Calculated properties

crystal  symmetry  case  theory  result  experimental value
Mn2OF5  P1  -  r2SCAN+U  largest atomic moment 3.27 μB; magnetisation 0.89 T; lead of parallel spins over the best other order 10 meV per magnetic atom  -
LiSr2TlGe2  Pmc21  -  PBE  formation energy -0.46 eV/atom  -
lanthanum rhodium ruthenium iodide (La₂RhRuI₂)  P-3m1  -  vdW-DF-cx  volume 30.9 Å³/atom  -
Ba₃SiO₅  I4/mcm  gap: G0W0, wavelength: 589, thickness: 500  G₀W₀@r2SCAN  calculated band gap by G0W0 to which the spectrum is moved 5.73 eV  -
Mg₂MnPBr₃  P-3m1  -  r2SCAN+rVV10  formation energy -1.32 eV/atom  -
gold bromide (AuBr)  Cmcm  -  HSE06  calculated least direct gap 3.33 eV  -
cesium oxide (Cs₂O)  R-3m  -  vdW-DF3-opt2  calculated excess of a free layer's least direct gap over its band gap 0.40 eV; depth of a free layer's highest filled level below the vacuum's 2.24 eV; step in the vacuum level across a free layer 0.00 eV; calculated excess of a free layer's band gap over the crystal's -0.44 eV; net moment of a free layer 0 μB per nm²  -
ordered Cs₀.₅Na₀.₅GaH₄  R-3  -  r2SCAN  magnetic moment 0.00 μB/atom  -
LiMn2BO4  I-42m  -  r2SCAN  volume 9.9 Å³/atom  -
lead selenide (PbSe)  P6₃/mmc  -  r2SCAN+rVV10  density 8.15 g/cm³; cohesive energy 3.54 eV/atom  PbSe (Fm-3m): cohesive energy 523 kJ/mol, or 2.71 eV per atom (heats of formation); PbSe (rock salt, Fm-3m): density 8.26 g/cm³
Cs2Pd3Tl3Pb2  R-3m  -  r2SCAN  magnetic moment 0.00 μB/atom  -
intermetallic SrZnGa  P6₃/mmc  -  r2SCAN  bulk modulus 40 GPa  -